Calculated properties

one Zr atom on free-standing pristine monolayer 1H-WS2, where it lands, in a periodic sheet of 81 atoms by r2SCAN+rVV10 → HOMO level, with the atom-side vacuum level as zero -3.92 eV, LUMO energy relative to the vacuum level on the atom's side -3.57 eV
the aqueous cleavage of the Si-N bond of SiF3-NHSiH3 (a cluster model of silicon nitride) by water (helped by ethylenediamine), 3 further explicit waters, etchant at 1 mol/L, associative path by ωB97M-V/SMD//B3LYP-D4 (remark: this method missed its lab check) → ΔEel(separated reactants → reactant complex) -29.2 kJ/mol, electronic energy of INT1 (adduct) relative to the isolated reactants -61.1 kJ/mol, TS2 electronic energy (2 × H transfer, vs. free reactants) -53.2 kJ/mol, ΔE_elec of INT2 (adduct) vs. separated reactants -122.9 kJ/mol, electronic energy of TS3 (H transfer) relative to the separated reactants -64.5 kJ/mol, ΔE_elec of the adduct intermediate Int3 vs. separated reactants -85.6 kJ/mol
glassy Ta2O5, one He atom by PBE0-D3(BJ) on r2SCAN+rVV10 geometries (remark: not checked against measurements; a learned potential made the glass; in some cells the barrier is only a lower bound for its path) → median permeation activation energy EP (5 cells, maximum along the most favorable pathway through the glass, measured from the free gas) 0.77 eV, median migration energy Em of 5 model cells (deepest site to the peak of the lowest-barrier path across the glass) 0.78 eV
single-atom Cr on a suspended graphene sheet with a 4O-substituted divacancy rim by rev-vdW-DF2 on r2SCAN+rVV10 geometries (remark: the same calculation in r2SCAN+rVV10 missed its lab check; may not be converged) → ΔETS for atom permeation, referenced to the gas-phase atom -0.31 eV, relative energy of the pass-through transition state (zero: adatom on pristine sheet) 0.10 eV
amorphous InGaZnO_x (In/Ga/Zn molar ratio 3/1/1), O vacancy (charge +1; the missing O was bonded to 2 In and 2 Zn; nearest metals Zn at 1.7 Å, In at 2.1 Å, Zn at 2.3 Å, In at 2.4 Å and In at 3.8 Å) by r2SCAN meta-GGA (remark: not checked against measurements; a learned potential made the glass; it may ionize in a larger cell; this form is never the stable one in HSE06) → rms width of the whole ESR spectrum from In, Ga and H hyperfine coupling 250.8 mT, square root of the second central moment of the full EPR spectrum due to In, Ga and H hyperfine interactions without the nucleus contributing most 20.7 mT, spin participation ratio (as a fraction of a cell of about 170 atoms) 0.058
CH3(ads) on F-precovered Ir(111) with an F areal density of 13.6 × 10^14 cm⁻², A = 1.03 nm² by rev-vdW-DF2 → net charge of the adsorbed species by Bader analysis 0.16 e, adsorption-induced work function change -0.36 eV, highest harmonic wavenumber of the adsorbate 3043 cm^-1
amorphous HfO2 capacitor with TiN(001) electrodes and 5.2 excess O atoms per nm², interstitial H (2.4 Å into the amorphous HfO2 from the electrode's outer plane; nearest its centre are H at 0.0 Å, O at 1.0 Å and O at 2.5 Å) in a stack by PBEsol on r2SCAN geometries (remark: atoms' shifts narrowly missed their lab check; one small model of the interface; the stack has a lower, rebuilt form) → initial-state O 1s binding energy shift due to the defect, for a single atom 3.5 Å from the defect centre 0.03 eV, initial-state N 1s binding energy shift due to the defect, for a single atom 3.5 Å from the defect centre 0.11 eV
gaseous Ru(iPrCp)2, name: bis(isopropylcyclopentadienyl)ruthenium by B2GP-PLYP-D3(BJ)//ωB97X-D3(BJ) (remark: not checked against measurements) → ionization energy (adiabatic) 7.02 eV
TiCl2 + NH2 dissociation channel of the isolated TiCl2(NH2) molecule by ωB97M-V//ωB97X-D3(BJ) (remark: not checked against measurements) → energy required to break the bond at T = 0 K 3.79 eV
O vacancy holding one H in amorphous Ga-Zn oxide (Ga:Zn = 1:1), q = +1, H–Ga = 1.62 and 2.10 Å, nearest O at 2.53 Å from H by r2SCAN meta-GGA (remark: a learned potential made the glass; this method's wavenumbers just missed their lab check) → ω_max of H (harmonic) 1651 cm^-1, net Bader charge of H -0.47 e
exchange reaction WF6(g) + TiCl4(g) → WClF5(g) + TiCl3F(g) by r2SCAN-D4//ωB97X-D3(BJ) (remark: not checked against measurements) → relative enthalpy ΔH of the singlet TS in step 1 of 2 at 298 K (separated reactants as zero) 50.5 kJ/mol
ZnInGaO4 (space group R3m), Pt on Ga's site, with the pure elements as reservoirs by HSE06 hybrid DFT (remark: a hybrid suits this metal reservoir poorly; not checked against measurements) → formation energy with the Fermi level at midgap 5.56 eV, ground-state defect charge for EF − EV = Eg/2 0.00 e, defect formation energy at the valence band maximum (q = +1) 4.57 eV, defect formation energy at the valence band maximum (q = 0) 5.56 eV, defect formation energy at the valence band maximum (q = -1) 7.65 eV
single V atom on freestanding pristine monolayer InSe by rev-vdW-DF2 on r2SCAN+rVV10 geometries (remark: the same calculation in r2SCAN+rVV10 missed its lab check) → binding energy at the global-minimum site with respect to the free atom, positive if bound 2.96 eV
gas-phase ion-pair formation e⁻ + ZrCl3(OiPr) → ZrCl3⁻ + OiPr⁺ (rearranged) + e⁻ by ωB97M-V//ωB97X-D3(BJ) (remark: not checked against measurements; a ground state's spin is unsure) → Eth (thermochemical, 0 K) 9.21 eV
a free-standing (010) film of 6 cation layers cut from monoclinic (P21/c) Hf0.5Zr0.5O2, Hf and Zr in alternate planes, with 2 HCl taken up on each face per 27 Å² cell by one-shot HSE06 on r2SCAN+rVV10 orbitals and geometries (remark: not checked against measurements) → surface energy σ (mean of both faces, relative to the crystal and free HCl at 0 K) 0.0 J m⁻², E − E_ref (ref.: bulk monoclinic P21/c with isolated HCl at 0 K) -8.4 meV per cation, adsorption energy per HCl relative to the bare film (negative if favorable) -1.149 eV
V_N near the Al2O3/Al0.25Ga0.75N(0001) interface, Al2O3 on Ga-face Al0.25Ga0.75N(0001), interface 1, 1.5 Å deep in the Al0.25Ga0.75N, 1 Al + 3 Ga neighbours by HSE06 hybrid DFT (remark: one site in one model; a metastable level; the defect moves or rebonds away from this site; not converged with the cell's size; this method missed its lab check) → +3/+2 CTL relative to the Al0.25Ga0.75N VBM 1.67 eV, Ec − E(+3/+2), Al0.25Ga0.75N 2.05 eV, thermodynamic charge-state transition energy (+3/+2) measured from the valence band top of amorphous Al2O3 1.89 eV, (+3/+2) charge transition level below the CBM of amorphous Al2O3 3.55 eV, +2/+1 CTL relative to the Al0.25Ga0.75N VBM 1.57 eV, Ec − E(+2/+1), Al0.25Ga0.75N 2.15 eV
SiGe (space group F-43m, No. 216), primary Ge recoil, single 22.6 eV recoil along [-0.2 -1 -0.57] in a 144-atom cell at 0 K, 4-fold Si coordination, launched 29° from the vector to a bonded neighbour, initial line of flight passing 1.2 Å from the Si atom 2.1 Å ahead by r2SCAN molecular dynamics → potential energy relative to the perfect crystal at 665.39 fs 12.12 eV, potential energy relative to the perfect crystal at 999.11 fs 10.27 eV
bare Mo(110), surface Mo atom (bonded to 10 Mo, and to I of the adsorbate; level with the adsorbate-free surface's top heavy atom; one of 6 alike) beside intact adsorbed HfI4, coverage 0.89 per nm² by r2SCAN+rVV10 (remark: partly dissociated, with a bond stretched by over 18%) → minimum Mo–Mo bond length 2.65 angstrom, upper end of the Mo–Mo bond-length range 3.17 angstrom, molybdenum–iodine bond distance to the adsorbate 2.92 angstrom
non-crystalline Ga2O3, Ga atom (bonded to 4 O; 3.05 Å from the defect) at interstitial H (charge -1; as a hydroxyl; nearest metals Ga at 2.5 Å, Ga at 2.6 Å, Ga at 2.6 Å, Ga at 2.7 Å and Ga at 3.0 Å) by HSE06 on r2SCAN geometries (remark: such values missed their lab check; a learned potential made the glass; metals trap two of the electrons, and in HSE06 such forms are almost never as stable as charge +1) → ⁷¹Ga quadrupole coupling constant (C_Q) -17.5 MHz
TiAl (space group P4/mmm, No. 123), H_i, lowest-energy site, H coordinated by 2 Al and 4 Ti, relative to gas-phase H2 by r2SCAN+rVV10 on rescaled r2SCAN geometries (remark: not checked against measurements; run without spin, though r2SCAN would give the crystal moments) → solution energy E_sol excluding zero-point energy -0.16 eV, solution energy including r2SCAN zero-point energy -0.12 eV
clean rhodium (111) surface, ordered monolayer of the thiol C18H38S (R-SH → RS* + ½ H2, R = octadecyl) by r2SCAN+rVV10 on rev-vdW-DF2 geometries (remark: this kind of calculation missed its lab check) → most favourable monolayer density in terms of energy per molecule (of 4.02, 4.6 and 5.36) 4.02 molecules/nm²
Y/Mo co-doped tetragonal ZrO2 (P42/nmc) with 12.5% Y and 6.25% Mo on the cation sites, fully relaxed, single Zr26Y4Mo2O64 SQS by r2SCAN+rVV10 → V/N_cation 34.19 Å3
splitting of chemisorbed Si3H8 into adsorbed SiH3SiHSiH3 and a hydrogen adatom on Si-terminated MoSi2(112) with the tetragonal structure by RPBE//rev-vdW-DF2 → ETS − E(gas-phase reactant) 0.70 eV
Au(SO4)(H2O)⁻ (aq), linear, singlet, ligand bound by 1 sulfuryl O; ligand, in any protonation state: sulfate by ωB97M-V/SMD//B3LYP-D4 with no outer waters → IAO net charge q(Au) 0.55 e, q_IAO(SO4 ligand) -1.73 e, aqua ligand charge (IAO) 0.18 e, q_IAO(most positive H) 0.453 e
Pd(111) with one top-layer Pd atom replaced by Ag by r2SCAN+rVV10 on rescaled rev-vdW-DF2 geometries (remark: the same calculation in rev-vdW-DF2 missed its lab check on pure metals) → substitutional formation energy E_form (Ag supplied by solid silver, Pd removed to solid palladium) -0.36 eV, segregation energy relative to the equivalent site 4.5 Å below the surface (negative if this site is favored) -0.29 eV
monoclinic β-Ga2O3 (C2/m) with 4.17% of the Ga atoms replaced by W (1.6×10²¹ cm⁻³), periodic supercell, dopant charge state q = 0, site next to 6 O, undoped r2SCAN cell parameters, site point group m, SOC not included by r2SCAN meta-GGA (remark: not checked against measurements; dopant states pin the Fermi level, so the carrier count is an estimate) → mag. moment/dopant 2.82 Bohr magnetons, magnetic moment of the tungsten atom 2.17 Bohr magnetons, magnetic moment on the atoms neighboring W 0.11 Bohr magnetons
gas-phase reaction SiI3OH → SiI2O + HI by transition-state theory on ωB97M-V//PBE0-D3(BJ) with Lindemann falloff (remark: this method missed its lab check on main-group rates; the saddle lies below the separated products) → log10 of the first-order rate constant in s⁻¹ at 300 °C under 100 Pa of N2 -8.0
the aqueous half-reaction [RuOF3(OH)(H2O)] + 2 H⁺ + 2 e⁻ ⇌ [RuF3(OH)(H2O)2] by PBE0-D3(BJ)/SMD//B3LYP-D4 with no outer waters (remark: the same calculation in ωB97M-V/SMD missed its lab check; the method's mean absolute error on like measurements is 0.38 V) → E⁰ vs. standard hydrogen electrode 1.64 V
B-doped silica glass with B/Si = 4/15 (simulated as Si30B8O72), reaction Si-O + H2O → Si-OH + H-O of one molecule with one Si-O bond, at one 1.63 Å bond picked for a low transition state and for a low product, with the attacked Si bonded to 4 O, and the leaving O to 1 B and 1 Si at an angle of 137° to the bond by transition-state theory on r2SCAN+rVV10 (remark: not checked against measurements; the glass is a bond-switching model; may be several orders of magnitude too high; no tunnelling or back reaction) → common logarithm of the rate constant in s⁻¹ at T = 25 °C, given a molecule neighboring the bond 3.4, base-10 logarithm of the per-bond reaction rate in s⁻¹ under equilibrium with the gas phase (p = 1 bar, T = 25 °C) -1.1
gaseous AlH2(vinyl), name: dihydrido(vinyl)aluminium by ωB97M-V//ωB97X-D3(BJ) → Al 3p weight in the excess-electron MO of the relaxed anion 72 %, Al 3s weight in the excess-electron MO of the relaxed anion 10 %, C 2p weight in the excess-electron MO of the relaxed anion 9 %, excess-electron orbital weight outside the occupied free-atom shells (relaxed anion) 4 %, RMS radius of the excess-electron orbital in the relaxed anion 2.4 angstrom
a 6-atom In cluster on Ru(0001), lowest form found, unreacted with the surface by RPBE (remark: the same calculation in r2SCAN+rVV10 missed its lab check; a larger cell may hold a lower, longer shape) → energy per atom to break the cluster up completely into isolated adatoms on the surface 0.07 eV, single-atom removal energy, referenced to an isolated adatom on the surface 0.20 eV, energy released per atom on forming the adsorbed cluster from free gas-phase atoms (positive if exothermic) 2.77 eV, fragmentation energy into adsorbed clusters of 4 and 2 atoms 0.26 eV, fragmentation energy into adsorbed clusters of 3 and 3 atoms 0.15 eV
gas-phase reaction HfCp2Cl2 + NH3 → HfCp2Cl(NH2) + HCl by ωB97M(2)//PBE0-D3(BJ) (remark: not checked against measurements) → reaction enthalpy at 298 K 92.3 kJ/mol